Tl2MnSnTe4 (space group I-42m) / r²SCAN (remark: not the ground state) / largest atomic spin magnetic moment: 4.532 Bohr magnetons
orthorhombic CuO₆Ta₂ (space group Imm2) / N12 / largest atomic spin magnetic moment: 0.524 Bohr magnetons
cubic F₆ReSr (space group Fm3̄m) / HSE06 / largest atomic spin magnetic moment: 1.811 Bohr magnetons
monoclinic HfO₄V(001) surface (space group P2₁/c), 14.6 Å slab / HISS / largest atomic spin magnetic moment: 1.669 Bohr magnetons